DFT results

[HSE06] In2MnBr6Cl2 in C2/m: theoretical band gap Eg = 3.40 eV